We ran r2SCAN meta-GGA on Ti at the Σ27 (115) symmetric tilt grain boundary (tilt axis [1-10]) in fcc Cu (1 solute atom per 1.00 nm²) (remark: only its sign was checked against measurements) and found that its change in ideal work of separation per segregant atom, Rice-Wang thermodynamic model, segregant at its most favourable site on either fracture surface (negative if embrittling) is 0.25 eV and its solute-induced change in work of separation, with the solute at its most stable site on either fracture surface is 0.04 J/m^2. We ran r2SCAN meta-GGA on hydrogen at the Σ7 (321)[-111] symmetric tilt grain boundary in fcc iridium (1 solute atom per 0.83 nm²) (remark: only its sign was checked against measurements) and found that its change in ideal work of separation per segregant atom, Rice-Wang thermodynamic model, segregant at its most favourable site on either fracture surface (negative if embrittling) is -1.16 eV and its solute-induced change in work of separation, with the solute at its most stable site on either fracture surface is -0.22 J/m^2. We ran DFT (PBEsol) on F at the Σ9 (221)[1-10] symmetric tilt grain boundary in bcc Mo (one solute atom per 0.89 nm²) (remark: only its sign in r2SCAN was checked against measurements) and found that its Δ(2γ_int) per solute atom in the Rice-Wang model, solute in the as-cleaved position (negative = embrittling) is -2.57 eV. When Ru (hcp) sigma-7 (21-30)[0001] symmetric tilt boundary containing S (1 solute atom per 0.61 nm²) is calculated with RPBE (remark: only its sign in r2SCAN was checked against measurements; the host has moments that may be an artifact), the change in ideal work of separation per segregant atom, Rice-Wang thermodynamic model, segregant at its most favourable site on either fracture surface (negative if embrittling) is -2.68 eV. When Ta solute at the Σ5(310)[001] STGB in fcc Rh (1 solute atom per 0.91 nm²) is calculated with r2SCAN meta-GGA (remark: only its sign was checked against measurements), the change in ideal work of separation per segregant atom, Rice-Wang thermodynamic model, segregant at its most favourable site on either fracture surface (negative if embrittling) is -0.15 eV and the solute-induced change in work of separation, with the solute at its most stable site on either fracture surface is -0.03 J/m^2.